BaCdOPo [P63mc] by DFT-PBEsol -> E_form -1.44 eV atom⁻¹
Hf2 O8 Ta1 Y1 [#119] by MACE-MPA-0 (machine-learned potential) -> E_form -3.18 eV atom⁻¹
Au1 Cu1 Sn1 Zr1 [#216] by DFT-HSE06 -> E_form -0.23 eV atom⁻¹
Cd1 Mg2 Se4 Te2 Zn3 [#8] by DFT-HSE06 -> E_form -0.87 eV atom⁻¹
Ba3 Mg1 Se4 [#221] by PET-OMAD-S (machine-learned potential) -> E_form -1.67 eV atom⁻¹
Al1 B2 Ga2 P5 [#160] by DFT-PBEsol -> E_form -0.22 eV atom⁻¹
In2Al2PN3 [P3m1] by SCAN (remark: doubtful: it includes the strain energy of another functional's geometry) -> E_form -0.47 eV atom⁻¹
Ca3 S2 Te1 [#164] by WC (remark: doubtful: it includes the strain energy of another functional's geometry) -> E_form -2.01 eV atom⁻¹
ordered In0.6Al0.4N [#44] by DFT (LDA) (remark: doubtful: it includes the strain energy of another functional's geometry) -> E_form -0.78 eV atom⁻¹
Cd1 Hg2 Se3 [#156] by DFT (LDA) -> E_form -0.30 eV atom⁻¹
Hf2ZrS2Te2Se2 [C2/m] by DFT-r2SCAN (remark: doubtful: it includes the strain energy of another functional's geometry) -> E_form -1.46 eV atom⁻¹
Ba3 Si5 [#189] by DFT (LDA) -> E_form -0.45 eV atom⁻¹
Ag3 Au1 Y2 [#99] by mBEEF (remark: doubtful: it includes the strain energy of another functional's geometry) -> E_form -0.57 eV atom⁻¹
CsNaS [P4/nmm] by DFT-PBEsol -> E_form -1.11 eV atom⁻¹
Cu1 Ge1 Sn1 [#216] by DFT (LDA) -> E_form 0.07 eV atom⁻¹
Cs1 Lu1 Se1 Te1 [#160] by DFT-r2SCAN -> E_form -1.73 eV atom⁻¹
Ag1 Ba1 O2 [#63] by DFT (LDA) (remark: doubtful: it includes the strain energy of another functional's geometry) -> E_form -1.65 eV atom⁻¹
Sr2PtO4 [Cmmm] by DFT-PBEsol -> E_form -1.96 eV atom⁻¹
Cd1 Pb3 Te4 [#47] by r2SCAN+rVV10+SOC -> E_form -0.39 eV atom⁻¹
Al1 Cu1 Rh1 Ti1 [#216] by BLYP -> E_form -0.65 eV atom⁻¹
Ca1 Ga3 Pd2 [#191] by PET-MAD-S 1.6 (machine-learned potential) -> E_form -0.70 eV atom⁻¹
ordered NaCl0.5I0.5 [#122] by PET-OMat-S (machine-learned potential) -> E_form -1.60 eV atom⁻¹
ordered MgS0.2Se0.8 [#71] by DFT-r2SCAN -> E_form -1.50 eV atom⁻¹
ordered Ca0.5Sr0.5Se0.5Te0.5 [#160] by DFT-PBEsol -> E_form -1.85 eV atom⁻¹
Ag3 Ca1 Ge1 [#99] by DFT-r2SCAN -> E_form -0.19 eV atom⁻¹
ordered Na0.8K0.2H [#166] by SCAN+rVV10 -> E_form -0.29 eV atom⁻¹
Bi1 F1 Te1 [#186] by DFT-r2SCAN -> E_form -1.20 eV atom⁻¹
B2 In1 P2 Sb1 [#156] by vdW-DF3-opt2 -> E_form 0.24 eV atom⁻¹
C4 Nb2 Ta1 V1 [#47] by DFT-HSE06 (remark: doubtful: it includes the strain energy of another functional's geometry) -> E_form -0.63 eV atom⁻¹
ordered K0.5Rb1.5GeAs2 [#8] by DFT-HSE06 -> E_form -0.46 eV atom⁻¹
Gd1 Ir3 Pt2 [#191] by DFT-r2SCAN -> E_form -0.52 eV atom⁻¹
CsYCdCl6 [P312] by PET-OMAD-S+D3(BJ) (machine-learned potential) -> E_form -1.96 eV atom⁻¹